r2SCAN predicts that an interstitial chlorine atom (Cl_i) in ZrO2 (Pca21, #29) (remark: the guest may have taken a host atom's site) has a Cl–Zr nearest-neighbour bond length for charge +1 of 2.39 Å, a Cl–Zr nearest-neighbour bond length for charge -1 of 2.39 Å and a Cl–Zr nearest-neighbour bond length for charge -2 of 2.40 Å.